Calculated properties

Crystal & Symmetry & Case & Method & Remark & Result \\
\hline
iron digermanide & P42/mnm, No. 136 & neutral point defect C_i, in the germanium-rich limit, using a cell of 24 atoms & AM05 & doubtful: it includes the strain energy of another functional's geometry & E_f 2.94 eV \\
Mo3S5Te & Cm & - & rVV10 & - & ΔHf -0.82 eV per atom \\